Computed values

bare NiAl(110) slab, reaction Hf(NMe2)4 → Hf(NMe2)3* + NMe2* (Hf(NMe2)4 = tetrakis(dimethylamido)hafnium) at a full inhibitor layer of aniline (bound by aniline → C6H6N* + ½ H2; 4.3 per nm²), surface cell area 0.92 nm², p = 10 Pa
functional: transition-state theory on r²SCAN+rVV10
remark: not checked against measurements; from a constrained structure, not a true saddle; its electronic state is in doubt; the inhibitors move aside, over an unknown barrier; with estimated vibrations
log10 of the forward prefactor in s⁻¹ at 250 °C, with the adsorbed state as the initial state: 8.5
log10 k_fwd (k_fwd in s⁻¹, adsorbed reactant) at 250 °C: -36.0

interstitial H in amorphous InGaZnO4 of low density (5.24 g/cm³), mean over 4 sites with 1 In + 1 Zn around the site, Fermi level at the conduction band minimum, against ½H2
functional: HSE
remark: a learned potential made the glass; not checked against measurements
formation energy in charge state -1 (hydride configurations only for charge -1): 1.00 eV

gaseous InF2I⁺, doublet, cation of: difluoroiodoindium
functional: ωB97X-D3(BJ)
E_ZPE: 0.112 eV

alpha-quartz SiO2 in P3221, P on Si's site next to a vacancy of O, in its lowest form at each charge
functional: HSE
remark: not checked against measurements
Ω_rel at q = 0: -7.9 Å^3

dissociation of adsorbed SiN(CH₃)₂ into adsorbed N(CH₃)₂ and Si on Mo(110)
functional: optB88-vdW//rev-vdW-DF2
remark: not checked against measurements
ΔE_r (each adsorbed species calculated separately): -0.34 eV

C_1 on Ru(0001)
functional: r²SCAN+rVV10
remark: the program warned about an electronic state
energy of the hcp hollow relative to the fcc hollow: -0.607 eV

Si(001)-2×1 with all other surface sites capped by H, band of the Ge-H stretch of GeH bonded to Ge and two Si (one mode per cell) at the reacting site after the step AsH3(g) → AsH2* + H* (at the two atoms of one dimer (bare Ge and bare Ge)), A_cell = 2.4 nm²
functional: rev-vdW-DF2
remark: the product may have lower forms
mean internuclear distance r of the bonds taking part in the stretch: 1.554 Å

the reaction SiN(CH3)2* + H* → HN(CH3)2* + Si* on Co/Si-terminated CoSi(100)
functional: rev-vdW-DF2
remark: not checked against measurements
ΔE_r (each adsorbed species calculated separately): -0.33 eV

gaseous SnH3(iPr), name: trihydrido(isopropyl)tin
functional: ωB97X-D3(BJ)
Sn Hirshfeld charge: 0.36 e
Hirshfeld atomic charge of each terminal H bound to the Sn centre: -0.10 e
Hirshfeld charge on the isopropyl group: -0.07 e

Cu_i in amorphous GeO₂, q = +2, ensemble mean over amorphous models, lowest-energy site in each
functional: r²SCAN
remark: a learned potential made the glass
Q_B(Cu): 1.28 e
total magnetic moment: 1 μB

gas-phase reaction CoCl2(NH2Me) → CoCl2 + MeNH2
functional: PBE0-D3(BJ)
Co-N bond length to the leaving ligand in the reactant: 2.063 Å
summed Wiberg-Mayer bond order to the departing ligand: 0.31
k_rel (relaxed force constant) of the bond undergoing dissociation: 121 N/m
Bader charge of the leaving ligand in the reactant: 0.15 e
electronic dissociation energy to unrelaxed fragments: 147 kJ/mol

bare β-Si3N4(0001), band of the rock of CH3 bonded to C (mixed with the rock of CH3 bonded to N; rock of CH2 bonded to C and N; the highest in wavenumber of 4 such; 2 modes per cell) at the reacting site after the step Hf(NEtMe)4 → Hf(NEtMe)3* + NEtMe*, 1.5 nm² cell
functional: r²SCAN+rVV10
remark: such values missed their lab check in r2SCAN+rVV10; the product may have lower forms
intensity-weighted ⟨ν̃_harm⟩: 1221 cm⁻¹